{"formula": "GaAlN2", "sg": "P3m1, trigonal", "case": "+0.5% biaxial strain parallel to (0001)", "xc": "BLYP", "volume [Å³ per atom]": 11.6}
{"formula": "TaNbP2", "sg": "P1", "xc": "DFT (PBE)", "remark": "doubtful: it includes the strain energy of another functional's geometry", "energy of formation [eV per atom]": -1.00}
{"formula": "tungsten disulfide (WS2)", "case": "two-dimensional crystal, +1% uniaxial strain along the shortest lattice vector, other dimensions fixed", "xc": "DFT (PBE)", "energy relative to the unstrained cell [meV/atom]": 1.290, "uniaxial stress, positive in tension [N/m]": 1.385}
{"formula": "ferroelectric orthorhombic hafnium oxide", "case": "+2% [100] uniaxial strain", "xc": "DFT (PBE)", "longest distance from Hf to its first shell of neighbours [Å]": 2.334, "mean transverse strain [%]": -0.376}
{"formula": "Mg2GeSiN4", "sg": "Pc, monoclinic", "case": "+2.4% [100] uniaxial strain", "xc": "DFT (PBEsol)", "hole mass (harmonic mean over directions) [m_e]": 1.732, "energy relative to the unstrained cell [meV/atom]": 5.122, "uniaxial stress, positive in tension [GPa]": 6.299}
{"formula": "CoPdTe4", "sg": "P2/m", "case": "-2.4% biaxial strain in the (001) plane", "xc": "DFT-LDA", "density of states within about 0.2 eV of the Fermi level [states/eV per atom]": 0.400, "energy relative to the unstrained cell [meV/atom]": 9.423, "mean in-plane stress, positive in tension [GPa]": -2.972}
{"formula": "SnSeTe", "case": "two-dimensional crystal, in the unit cell of MoSeTe", "xc": "HSE06 hybrid DFT", "calculated band gap [eV]": 0.00}
{"formula": "barium hafnium sulfide (BaHfS3)", "sg": "P63/mmc, hexagonal", "xc": "r2SCAN meta-GGA", "mean electron mass [electron masses]": 0.23}